Relaxed structures from a DFT study of HCOOH adsorbed on Rh(211) precovered with 2.8 CH2CHCH2 per nm²

They can include metastable forms and reference structures, such as a clean host or a free molecule. Learned potentials proposed many of the starting structures, and made any amorphous part.

A slab (C10H17O2Rh72), relaxed in rev-vdW-DF2 with the first 36 atoms held:
101
Lattice="10.4379 0 0 -2.0876 10.227 0 0 0 25" pbc="T T F"
Rh 9.394 0.852 6
Rh 7.307 2.557 6
Rh 5.219 4.261 6
Rh 3.131 5.966 6
Rh 1.044 7.67 6
Rh -1.044 9.375 6
Rh 3.479 0 6.778
Rh 1.392 1.704 6.778
Rh -0.696 3.409 6.778
Rh 7.654 5.114 6.778
Rh 5.567 6.818 6.778
Rh 3.479 8.523 6.778
Rh 5.915 0.852 7.556
Rh 3.827 2.557 7.556
Rh 1.74 4.261 7.556
Rh -0.348 5.966 7.556
Rh 8.002 7.67 7.556
Rh 5.915 9.375 7.556
Rh 0 0 8.334
Rh 8.35 1.704 8.334
Rh 6.263 3.409 8.334
Rh 4.175 5.114 8.334
Rh 2.088 6.818 8.334
Rh 0 8.523 8.334
Rh 2.436 0.852 9.112
Rh 0.348 2.557 9.112
Rh 8.698 4.261 9.112
Rh 6.611 5.966 9.112
Rh 4.523 7.67 9.112
Rh 2.436 9.375 9.112
Rh 6.959 0 9.89
Rh 4.871 1.704 9.89
Rh 2.783 3.409 9.89
Rh 0.696 5.114 9.89
Rh -1.392 6.818 9.89
Rh 6.959 8.523 9.89
Rh 3.126 5.962 10.643
Rh 1.042 7.663 10.647
Rh 9.383 0.842 10.655
Rh 7.297 2.546 10.657
Rh 5.209 4.244 10.661
Rh -1.056 9.366 10.655
Rh 1.356 1.697 11.443
Rh 9.728 3.389 11.434
Rh 7.652 5.09 11.415
Rh 5.556 6.796 11.405
Rh 3.471 8.51 11.396
Rh 1.373 10.22 11.401
Rh 5.908 0.867 12.191
Rh 3.824 2.554 12.233
Rh 1.742 4.252 12.19
Rh -0.364 5.971 12.194
Rh 8.011 7.67 12.187
Rh 5.923 9.382 12.212
Rh 8.329 1.686 12.999
Rh 6.263 3.412 13.027
Rh 4.179 5.121 13.039
Rh 2.089 6.817 13.034
Rh 0.012 8.523 13.025
Rh 8.341 10.207 13.016
Rh 2.416 0.832 13.688
Rh 6.6 5.95 13.685
Rh 4.513 7.662 13.699
Rh 2.423 9.34 13.677
Rh 0.337 2.524 13.845
Rh 8.672 4.242 13.782
Rh 2.818 3.433 14.446
Rh 0.706 5.139 14.394
Rh 4.813 1.61 14.51
Rh -1.38 6.811 14.477
Rh 6.918 8.452 14.461
Rh 4.813 10.184 14.461
H 4.512 5.292 15.442
H 9.736 1.09 15.831
H 7.885 2.769 15.812
C 8.592 3.603 15.794
C 0.033 1.899 15.864
C -0.455 3.229 15.961
H 0.989 1.653 16.334
H 0.225 3.98 16.401
H 8.263 4.468 16.381
H -0.211 8.197 16.445
C 6.73 0.341 16.514
C 4.307 1.071 16.526
O 4.549 5.425 16.461
C -0.787 7.264 16.461
C 7.458 8.552 16.484
H 3.995 0.022 16.578
C 5.695 1.365 16.553
O 2.82 3.945 16.559
C 8.232 7.331 16.55
H 8.028 9.477 16.639
H 6.005 2.388 16.797
H 7.714 0.656 16.884
H 3.593 1.785 16.937
H -0.272 6.417 16.925
H 7.689 6.433 16.862
H 4.336 9.586 16.907
H 6.501 8.53 17.02
C 3.627 4.732 17.073
H 3.614 4.908 18.162

A slab (C10H17O2Rh72), relaxed in rev-vdW-DF2 with the first 36 atoms held:
101
Lattice="10.4379 0 0 -2.0876 10.227 0 0 0 25" pbc="T T F"
Rh 9.394 0.852 6
Rh 7.307 2.557 6
Rh 5.219 4.261 6
Rh 3.131 5.966 6
Rh 1.044 7.67 6
Rh -1.044 9.375 6
Rh 3.479 0 6.778
Rh 1.392 1.704 6.778
Rh -0.696 3.409 6.778
Rh 7.654 5.114 6.778
Rh 5.567 6.818 6.778
Rh 3.479 8.523 6.778
Rh 5.915 0.852 7.556
Rh 3.827 2.557 7.556
Rh 1.74 4.261 7.556
Rh -0.348 5.966 7.556
Rh 8.002 7.67 7.556
Rh 5.915 9.375 7.556
Rh 0 0 8.334
Rh 8.35 1.704 8.334
Rh 6.263 3.409 8.334
Rh 4.175 5.114 8.334
Rh 2.088 6.818 8.334
Rh 0 8.523 8.334
Rh 2.436 0.852 9.112
Rh 0.348 2.557 9.112
Rh 8.698 4.261 9.112
Rh 6.611 5.966 9.112
Rh 4.523 7.67 9.112
Rh 2.436 9.375 9.112
Rh 6.959 0 9.89
Rh 4.871 1.704 9.89
Rh 2.783 3.409 9.89
Rh 0.696 5.114 9.89
Rh -1.392 6.818 9.89
Rh 6.959 8.523 9.89
Rh 3.126 5.962 10.643
Rh 1.042 7.663 10.647
Rh 9.382 0.843 10.655
Rh 7.296 2.546 10.657
Rh 5.209 4.244 10.661
Rh -1.056 9.366 10.655
Rh 1.356 1.697 11.443
Rh 9.727 3.389 11.434
Rh 7.652 5.091 11.416
Rh 5.556 6.797 11.405
Rh 3.47 8.51 11.396
Rh 1.372 10.221 11.401
Rh 5.908 0.867 12.191
Rh 3.823 2.555 12.233
Rh 1.742 4.253 12.19
Rh -0.364 5.972 12.194
Rh 8.01 7.671 12.186
Rh 5.923 9.382 12.211
Rh 8.328 1.687 12.999
Rh 6.262 3.412 13.027
Rh 4.178 5.121 13.039
Rh 2.088 6.818 13.035
Rh 0.011 8.524 13.025
Rh 8.34 10.208 13.016
Rh 2.415 0.832 13.688
Rh 6.598 5.951 13.686
Rh 4.512 7.663 13.699
Rh 2.422 9.34 13.677
Rh 0.336 2.524 13.841
Rh 8.67 4.244 13.781
Rh 2.816 3.434 14.446
Rh 0.705 5.139 14.395
Rh 4.811 1.61 14.51
Rh -1.38 6.813 14.477
Rh 6.918 8.455 14.461
Rh 4.811 10.186 14.461
H 4.497 5.308 15.442
H 9.723 1.117 15.838
H 7.872 2.791 15.819
C 8.579 3.625 15.799
C 0.021 1.924 15.865
C -0.468 3.254 15.963
H 0.977 1.68 16.338
H 0.212 4.006 16.401
H 8.249 4.494 16.377
H -0.202 8.196 16.439
C 6.727 0.355 16.512
C 4.3 1.07 16.524
O 4.532 5.441 16.461
C -0.788 7.27 16.46
C 7.473 8.584 16.477
H 3.994 0.019 16.575
C 5.685 1.372 16.552
O 2.818 3.944 16.559
C 8.232 7.355 16.55
H 8.058 9.504 16.612
H 5.989 2.397 16.799
H 7.709 0.677 16.88
H 3.581 1.78 16.934
H -0.282 6.42 16.929
H 7.678 6.465 16.868
H 4.34 9.599 16.909
H 6.522 8.583 17.021
C 3.618 4.737 17.073
H 3.604 4.911 18.162

A slab (C10H17O2Rh72), relaxed in rev-vdW-DF2 with the first 36 atoms held:
101
Lattice="10.4379 0 0 -2.0876 10.227 0 0 0 25" pbc="T T F"
Rh 9.394 0.852 6
Rh 7.307 2.557 6
Rh 5.219 4.261 6
Rh 3.131 5.966 6
Rh 1.044 7.67 6
Rh -1.044 9.375 6
Rh 3.479 0 6.778
Rh 1.392 1.704 6.778
Rh -0.696 3.409 6.778
Rh 7.654 5.114 6.778
Rh 5.567 6.818 6.778
Rh 3.479 8.523 6.778
Rh 5.915 0.852 7.556
Rh 3.827 2.557 7.556
Rh 1.74 4.261 7.556
Rh -0.348 5.966 7.556
Rh 8.002 7.67 7.556
Rh 5.915 9.375 7.556
Rh 0 0 8.334
Rh 8.35 1.704 8.334
Rh 6.263 3.409 8.334
Rh 4.175 5.114 8.334
Rh 2.088 6.818 8.334
Rh 0 8.523 8.334
Rh 2.436 0.852 9.112
Rh 0.348 2.557 9.112
Rh 8.698 4.261 9.112
Rh 6.611 5.966 9.112
Rh 4.523 7.67 9.112
Rh 2.436 9.375 9.112
Rh 6.959 0 9.89
Rh 4.871 1.704 9.89
Rh 2.783 3.409 9.89
Rh 0.696 5.114 9.89
Rh -1.392 6.818 9.89
Rh 6.959 8.523 9.89
Rh 7.307 2.552 10.648
Rh 5.215 4.247 10.649
Rh 3.128 5.963 10.639
Rh 1.037 7.665 10.642
Rh 9.382 0.844 10.659
Rh -1.056 9.362 10.658
Rh 1.373 1.688 11.423
Rh 9.731 3.401 11.431
Rh 7.662 5.085 11.432
Rh 5.553 6.8 11.405
Rh 3.458 8.511 11.41
Rh 1.375 10.203 11.421
Rh 5.908 0.841 12.177
Rh 3.844 2.544 12.2
Rh 1.736 4.255 12.18
Rh -0.354 5.959 12.237
Rh 7.999 7.68 12.187
Rh 5.913 9.384 12.232
Rh 8.335 1.693 12.993
Rh 6.258 3.409 12.999
Rh 4.172 5.102 13.012
Rh 2.089 6.811 12.995
Rh -0.002 8.516 13.014
Rh 8.345 10.225 13.023
Rh 2.411 0.837 13.697
Rh 6.594 5.954 13.684
Rh 4.516 7.625 13.682
Rh 0.311 2.524 13.801
Rh 2.393 9.322 13.784
Rh 8.675 4.24 13.871
Rh 4.838 1.708 14.436
Rh 2.747 3.383 14.451
Rh 0.759 5.176 14.458
Rh 9.037 6.83 14.468
Rh 6.91 8.484 14.469
Rh 4.786 10.17 14.476
H 9.326 1.423 15.744
H 7.249 2.912 15.732
C -0.448 2.297 15.769
C 7.912 3.773 15.831
H 4.3 5.743 15.778
C 2.384 8.995 15.872
C 9.307 3.566 15.967
H 2.24 7.927 16.071
C 2.844 4.559 16.215
O 1.882 5.457 16.157
H 1.526 9.611 16.192
C 6.008 0.721 16.292
H 7.454 4.652 16.291
H -0.261 8.329 16.342
C 3.682 9.538 16.277
H 5.08 1.381 16.358
H 0.444 2.149 16.393
H -0.546 4.363 16.443
O 4.129 5.015 16.429
C -0.903 7.445 16.412
C 7.504 8.954 16.421
H 8.182 9.815 16.39
C 8.129 7.664 16.544
H 4.381 8.87 16.793
H 6.813 1.144 16.902
H 2.663 3.668 16.864
H -0.451 6.605 16.95
H 7.516 6.849 16.941
H 6.596 9.12 17.01

A slab (C10H17O2Rh72), relaxed in rev-vdW-DF2 with the first 36 atoms held:
101
Lattice="10.4379 0 0 -2.0876 10.227 0 0 0 25" pbc="T T F"
Rh 9.394 0.852 6
Rh 7.307 2.557 6
Rh 5.219 4.261 6
Rh 3.131 5.966 6
Rh 1.044 7.67 6
Rh -1.044 9.375 6
Rh 3.479 0 6.778
Rh 1.392 1.704 6.778
Rh -0.696 3.409 6.778
Rh 7.654 5.114 6.778
Rh 5.567 6.818 6.778
Rh 3.479 8.523 6.778
Rh 5.915 0.852 7.556
Rh 3.827 2.557 7.556
Rh 1.74 4.261 7.556
Rh -0.348 5.966 7.556
Rh 8.002 7.67 7.556
Rh 5.915 9.375 7.556
Rh 0 0 8.334
Rh 8.35 1.704 8.334
Rh 6.263 3.409 8.334
Rh 4.175 5.114 8.334
Rh 2.088 6.818 8.334
Rh 0 8.523 8.334
Rh 2.436 0.852 9.112
Rh 0.348 2.557 9.112
Rh 8.698 4.261 9.112
Rh 6.611 5.966 9.112
Rh 4.523 7.67 9.112
Rh 2.436 9.375 9.112
Rh 6.959 0 9.89
Rh 4.871 1.704 9.89
Rh 2.783 3.409 9.89
Rh 0.696 5.114 9.89
Rh -1.392 6.818 9.89
Rh 6.959 8.523 9.89
Rh 9.386 0.836 10.649
Rh 7.299 2.557 10.644
Rh 5.215 4.256 10.647
Rh 3.116 5.954 10.654
Rh 1.032 7.661 10.657
Rh -1.05 9.36 10.659
Rh 1.386 1.671 11.432
Rh 9.734 3.392 11.399
Rh 7.638 5.105 11.397
Rh 5.548 6.805 11.408
Rh 3.443 8.514 11.434
Rh 1.381 10.215 11.429
Rh 5.926 0.842 12.194
Rh 3.818 2.555 12.194
Rh 1.752 4.255 12.207
Rh -0.353 5.976 12.192
Rh 8.017 7.662 12.229
Rh 5.914 9.38 12.184
Rh 8.358 1.717 13.008
Rh 6.259 3.407 13.046
Rh 4.172 5.12 13.042
Rh 2.085 6.804 13.024
Rh -0.012 8.506 13
Rh 8.339 10.217 13.015
Rh 0.338 2.557 13.693
Rh 8.679 4.227 13.675
Rh 6.572 5.954 13.694
Rh 4.516 7.673 13.697
Rh 2.398 0.833 13.792
Rh 2.427 9.34 13.802
Rh 4.874 1.712 14.403
Rh 2.786 3.433 14.448
Rh 6.992 0.065 14.477
Rh 0.628 5.074 14.457
Rh 8.972 6.714 14.518
Rh 6.888 8.486 14.464
H 4.291 5.334 15.49
C 2.153 0.292 15.833
H 1.299 8.054 15.807
C 2.004 8.886 15.834
H -0.63 9.673 15.829
H 9.069 1.077 15.993
C 1.455 10.196 15.985
C 8.391 0.255 16.25
H 2.954 8.664 16.328
H 4.193 0.75 16.419
H 1.795 1.183 16.361
C 6.907 9.18 16.446
C 7.04 0.584 16.547
H 8.211 5 16.507
O 4.388 5.398 16.509
C 0.494 5.526 16.495
C 8.454 6.069 16.508
O 3.096 3.523 16.58
C -0.624 6.461 16.566
H 6.792 1.641 16.691
H 7.966 9.188 16.735
H 1.459 5.946 16.812
H 0.305 4.53 16.924
H 7.683 6.712 16.93
H -0.402 7.49 16.873
H 6.304 8.466 17.027
C 3.763 4.42 17.112
H 4.352 10.108 17.135
H 3.881 4.451 18.207

A slab (C10H17O2Rh72), relaxed in rev-vdW-DF2 with the first 36 atoms held:
101
Lattice="10.4379 0 0 -2.0876 10.227 0 0 0 25" pbc="T T F"
Rh 9.394 0.852 6
Rh 7.307 2.557 6
Rh 5.219 4.261 6
Rh 3.131 5.966 6
Rh 1.044 7.67 6
Rh -1.044 9.375 6
Rh 3.479 0 6.778
Rh 1.392 1.704 6.778
Rh -0.696 3.409 6.778
Rh 7.654 5.114 6.778
Rh 5.567 6.818 6.778
Rh 3.479 8.523 6.778
Rh 5.915 0.852 7.556
Rh 3.827 2.557 7.556
Rh 1.74 4.261 7.556
Rh -0.348 5.966 7.556
Rh 8.002 7.67 7.556
Rh 5.915 9.375 7.556
Rh 0 0 8.334
Rh 8.35 1.704 8.334
Rh 6.263 3.409 8.334
Rh 4.175 5.114 8.334
Rh 2.088 6.818 8.334
Rh 0 8.523 8.334
Rh 2.436 0.852 9.112
Rh 0.348 2.557 9.112
Rh 8.698 4.261 9.112
Rh 6.611 5.966 9.112
Rh 4.523 7.67 9.112
Rh 2.436 9.375 9.112
Rh 6.959 0 9.89
Rh 4.871 1.704 9.89
Rh 2.783 3.409 9.89
Rh 0.696 5.114 9.89
Rh -1.392 6.818 9.89
Rh 6.959 8.523 9.89
Rh 9.386 0.836 10.649
Rh 7.299 2.557 10.644
Rh 5.215 4.256 10.647
Rh 3.116 5.954 10.653
Rh 1.032 7.661 10.657
Rh -1.051 9.36 10.659
Rh 1.387 1.67 11.434
Rh 9.734 3.393 11.399
Rh 7.638 5.105 11.397
Rh 5.548 6.805 11.408
Rh 3.444 8.514 11.431
Rh 1.381 10.216 11.429
Rh 5.925 0.842 12.194
Rh 3.818 2.556 12.194
Rh 1.752 4.256 12.206
Rh -0.353 5.977 12.192
Rh 8.016 7.663 12.229
Rh 5.913 9.381 12.184
Rh 8.357 1.717 13.008
Rh 6.258 3.408 13.046
Rh 4.172 5.12 13.042
Rh 2.084 6.805 13.024
Rh -0.013 8.507 13
Rh 8.337 10.217 13.015
Rh 0.336 2.559 13.693
Rh 8.678 4.228 13.675
Rh 6.571 5.955 13.694
Rh 4.514 7.674 13.698
Rh 2.397 0.835 13.797
Rh 2.426 9.341 13.794
Rh 4.873 1.712 14.403
Rh 2.786 3.436 14.447
Rh 6.989 0.065 14.477
Rh 0.627 5.076 14.457
Rh 8.971 6.715 14.518
Rh 6.886 8.486 14.464
H 4.285 5.346 15.489
C 2.11 0.32 15.842
H 1.269 8.095 15.803
C 1.972 8.93 15.826
H -0.669 9.698 15.834
C 3.5 0.01 15.986
H 9.068 1.066 16
C 8.384 0.248 16.254
H 2.918 8.713 16.33
H 4.146 0.795 16.42
H 1.744 1.213 16.359
C 7.034 0.586 16.546
H 8.222 4.995 16.506
O 4.381 5.411 16.508
C 0.5 5.546 16.491
C 8.455 6.066 16.507
C 6.892 9.169 16.451
O 3.093 3.533 16.58
C -0.627 6.471 16.565
H 6.793 1.645 16.689
H 7.948 9.171 16.748
H 1.462 5.977 16.8
H 0.322 4.55 16.928
H 7.677 6.703 16.928
H -0.414 7.502 16.872
H 6.28 8.456 17.024
C 3.757 4.432 17.111
H 4.34 10.115 17.134
H 3.873 4.465 18.207
